## indium(III) phosphide, In-site Cd (CdIn), substituted fraction x = 1/16
PBE results
unit cell dimension a: 5.955 Å
average distance from the impurity site to the 4 nearest atoms: 2.577 Å
relative change in volume per atom: -0.186 %

## CaF2 (space group Fm-3m)
PBEsol results
unit cell dimension a: 5.426 Å
lab value: a = 5.451 Å

## FeLa2LiO6 (space group #148), Fe-site Mn (MnFe), substituted fraction x = 1/4
r²SCAN results
unit cell dimension a: 5.459 Å
c-axis lattice parameter: 13.07 Å
average distance from the impurity site to the 6 nearest atoms: 1.859 Å
relative change in volume per atom: 0.220 %

## Sn3ZrS4Se4 (space group #156)
PBE+D3(BJ) results
unit cell dimension a: 3.723 Å
c-axis lattice parameter: 23.76 Å

## Ni6CoMn (space group #123)
PBE results
unit cell dimension a: 3.542 Å
c-axis lattice parameter: 7.121 Å
density: 8.665 g/cm³
average distance from each atom to its closest neighbor: 2.487 Å
average distance from Co to its 12 nearest neighbors: 2.489 Å

## GaSe, sheet
PBE results
unit cell dimension a: 3.824 Å
height difference Δz between the highest and lowest atoms: 4.831 Å

## WTaGe2Si2 (space group #38)
PBEsol results
unit cell dimension a: 4.645 Å
lattice parameter b: 4.647 Å
c-axis lattice parameter: 8.129 Å
density: 10.72 g/cm³
average distance from each atom to its closest neighbor: 2.670 Å
separation of the closest pair of atoms: 2.668 Å

## Mg3B2S6 (space group #58)
PBE results
unit cell dimension a: 5.648 Å
lattice parameter b: 6.821 Å
c-axis lattice parameter: 10.60 Å
density: 2.333 g/cm³
average distance from each atom to its closest neighbor: 2.035 Å
average distance from B to its 3 nearest neighbors: 1.835 Å

## AlGaP2 (space group #156)
LDA results
unit cell dimension a: 3.817 Å
c-axis lattice parameter: 12.57 Å
density: 3.322 g/cm³
average distance from each atom to its closest neighbor: 2.341 Å
separation of the closest pair of atoms: 2.339 Å

## Heusler-type trimanganese silicide
PBE results
remark: doubtful
unit cell dimension a: 5.642 Å
density: 7.133 g/cm³
average distance from each atom to its closest neighbor: 2.443 Å
separation of the closest pair of atoms: 2.443 Å
lab value: a = 5.72 Å (D0_3), density 6.6 g/cm³ (cubic, theoretical density)

## Ni3Au3Sn2 (space group R-3m), Zn substituting for Au (8-fold site), 8.33% Zn
r²SCAN results
unit cell dimension a: 4.317 Å
c-axis lattice parameter: 23.89 Å
average distance from the impurity site to the 8 nearest atoms: 2.663 Å
relative change in volume per atom: -1.017 %

## FeNi6In (space group P4/mmm), Co substituting for Ni (next to 4 In and 8 Ni), 16.7% Co
PBEsol results
unit cell dimension a: 3.589 Å
c-axis lattice parameter: 7.159 Å
average distance from the impurity site to the 12 nearest atoms: 2.596 Å
relative change in volume per atom: 0.007 %

## Al2NP (space group R3m), Si substituting for Al (4-fold site), 12.5% Si
PBEsol results
unit cell dimension a: 3.430 Å
c-axis lattice parameter: 17.34 Å
mean shortest interatomic distance from the doping site: 1.827 Å
relative change in volume per atom: -1.462 %

## NbHf2RuO8 (space group #35), Hf-site La (LaHf) (site 2 of 2), substituted fraction x = 1/4
PBE results
unit cell dimension a: 6.800 Å
lattice parameter b: 6.911 Å
c-axis lattice parameter: 6.461 Å
average distance from the impurity site to the 6 nearest atoms: 2.351 Å
relative change in volume per atom: 4.463 %

## Ti3HfO8 (space group #6)
LDA results
unit cell dimension a: 5.978 Å
lattice parameter b: 3.750 Å
c-axis lattice parameter: 9.098 Å

## C11b NbSi2 (space group I4/mmm)
PBEsol results
unit cell dimension a: 3.257 Å
c-axis lattice parameter: 8.202 Å